DFT results

In4AlGa5As8Bi2 (space group C2)
functional: PBEsol
mixing energy relative to In2Al3As4Bi and In2Ga3As4Bi in the I-4m2 structure: 4.003 meV atom⁻¹

In2AlGa2As4Bi (space group C2221, no. 20)
functional: r2SCAN
mixing energy relative to In2Al3As4Bi and In2Ga3As4Bi in the I-4m2 structure: 8.737 meV atom⁻¹